{"formula": "a-InGaZnO₄ cooled at a rate of 3 × 10¹² K/s", "case": "O atom (bonded to 2 In, 1 Ga and 2 Zn; to 2 In, 1 Ga and 1 Zn without the defect; 2.43 Å from the defect) at an O vacancy (charge +2; the missing O was bonded to 1 In, 1 Ga and 2 Zn; nearest metals Zn at 2.1 Å, Zn at 2.2 Å, Ga at 2.2 Å, In at 2.3 Å and Ga at 2.9 Å)", "xc": "HSE06 on r2SCAN geometries", "remark": "such values missed their lab check; a learned potential made the glass", "C_Q (e²qQ/h) of ¹⁷O [MHz]": -1.92}